DFT results

Within ωB97M-V/SMD//B3LYP-D4, the reaction of H₃PO₄ with Ti(OH)₃–OTi(OH)₃ (model compound for TiO₂) that cleaves the Ti–O linkage in aqueous solution (1 additional explicit water molecule(s), 1 M etchant, pathway starting with coordination of the new group to the metal) (remark: this method missed its lab check; includes the metal's uptake of water; the metal may hold too few waters; forms with a further bridge, which can be much lower, were left out) is found to have an electronic energy of the third intermediate relative to the separated reactants, with the bond whole and a new group other than water on the metal of -96.0 kJ/mol, an E_elec rel. to isolated reactants (TS4, Ti-O breaking) of -84.7 kJ/mol and an E_elec(PC) rel. to isolated reactants of -60.2 kJ/mol.

Within ωB97M-V/SMD//B3LYP-D4, the SiF₃-NHSiH₃ + H₃O⁺ acid hydrolysis reaction in water (Si–N cleavage, silicon nitride cluster model) (microsolvated by 2 extra waters, 1 mol/L etchant, associative route) (remark: this method missed its lab check) is found to have an electronic energy of the third intermediate (an adduct) with respect to the isolated reactants of -85.4 kJ/mol, an electronic energy of the fourth transition state relative to the separated reactants (Si-O breaks and H transfer) of -43.3 kJ/mol, a ΔE(INT4, adduct) vs. separated reactants of -65.6 kJ/mol, an electronic energy of the fifth transition state relative to the separated reactants (Si-N breaks and 2 H transfers) of -26.4 kJ/mol and an E_elec(PC) rel. to isolated reactants of -93.9 kJ/mol.

Si-O scission by OH⁻(aq) in SiF₃-OSn(OH)₃ (Sn silicate cluster) (microsolvated by 3 extra waters, 1 mol/L etchant, associative route) was studied in ωB97M-V/SMD//B3LYP-D4 (remark: this method missed its lab check; includes the metal's uptake of water; the metal may hold too few waters; forms with a further bridge, which can be much lower, were left out), where its electronic energy of the third intermediate (an adduct) with respect to the isolated reactants equals -204.3 kJ/mol, its electronic energy of TS4 (H transfer) relative to the separated reactants equals -197.8 kJ/mol, its ΔE(INT4, adduct) vs. separated reactants equals -199.9 kJ/mol, its electronic energy change from the separated reactants to the fifth transition state (silicon–oxygen bond cleavage) equals -177.0 kJ/mol and its E_elec(PC) rel. to isolated reactants equals -202.7 kJ/mol.

Within ωB97M-V/SMD//B3LYP-D4, Si(OH)F₂–OSiH₃ + H₃O⁺(aq) (Si–O acid hydrolysis, SiO₂ cluster model) (microsolvated by 2 extra waters, 1 mol/L etchant, associative route) (remark: this method missed its lab check; probably too high, as the hydronium must stay beside the bond) is found to have an electronic energy of the third intermediate (an adduct) with respect to the isolated reactants of -2.7 kJ/mol, an E_elec rel. to isolated reactants (TS4, Si-O breaking) of 5.2 kJ/mol and an E_elec(PC) rel. to isolated reactants of -7.9 kJ/mol.

Within ωB97M-V/SMD//B3LYP-D4, the aqueous cleavage of the Si-N bond of Si(OSiH3)(NH2)2-NHSiH3 (a cluster model of silicon oxynitride) by H3PO4 with H3O⁺ (3 further explicit waters, etchant at 1 mol/L, its parts already together, associative path) (remark: this method missed its lab check) is found to have an electronic energy of the third intermediate (an adduct) with respect to the isolated reactants of -158.9 kJ/mol, an E_elec rel. to isolated reactants (TS4, Si-O breaking) of -136.3 kJ/mol, a ΔE(INT4, adduct) vs. separated reactants of -159.3 kJ/mol, an electronic energy of TS5 relative to separated reactants, H transfer of -150.3 kJ/mol, an electronic energy ΔE of intermediate 5 (adduct) with respect to the free reactants of -165.7 kJ/mol and an electronic energy of the sixth transition state relative to the separated reactants (Si-O forms) of -140.1 kJ/mol.

Within ωB97M-V/SMD//B3LYP-D4, aqueous hydrolysis of Si(OH)₂F-OH at the Si–O linkage (extra explicit H2O: 3, medium: pure water, mechanism: associative) (remark: this method missed its lab check) is found to have an electronic energy of the third intermediate (an adduct) with respect to the isolated reactants of -32.6 kJ/mol, an E_elec rel. to isolated reactants (TS4, Si-O breaking) of -21.9 kJ/mol and an E_elec(PC) rel. to isolated reactants of -45.6 kJ/mol.

the aqueous cleavage of the Si-O bond of SiF3-OSi(OH)3 (a cluster model of SiO2) by H2O2 (keeping its O-O bond) (3 further explicit waters, etchant at 1 mol/L, associative path) was studied in ωB97M-V/SMD//B3LYP-D4 (remark: this method missed its lab check), where its electronic energy of the third intermediate (an adduct) with respect to the isolated reactants equals -34.5 kJ/mol, its electronic energy of the fourth transition state relative to the separated reactants (Si-O breaks and H transfer) equals -14.1 kJ/mol and its E_elec(PC) rel. to isolated reactants equals -29.1 kJ/mol.

Within ωB97M-V/SMD//B3LYP-D4, the aqueous cleavage of the Si-O bond of Si(OH)2F-OH by water (helped by H3PO4) (3 further explicit waters, etchant at 1 mol/L, associative path) (remark: this method missed its lab check) is found to have an electronic energy of the third intermediate (an adduct) with respect to the isolated reactants of -40.8 kJ/mol, an E_elec rel. to isolated reactants (TS4, Si-O breaking) of -19.1 kJ/mol and an E_elec(PC) rel. to isolated reactants of -42.2 kJ/mol.

Within ωB97M-V/SMD//B3LYP-D4, the breaking of the Si-O bond of Si(OH)₂F-OH by acid hydrolysis with H₃O⁺ as the aqueous etchant (microsolvated by 3 extra waters, 1 mol/L etchant, associative route) (remark: this method missed its lab check; probably too high, as the hydronium must stay beside the bond) is found to have an electronic energy of the third intermediate (an adduct) with respect to the isolated reactants of -24.4 kJ/mol, an E_elec rel. to isolated reactants (TS4, Si-O breaking) of -14.0 kJ/mol and an E_elec(PC) rel. to isolated reactants of -42.8 kJ/mol.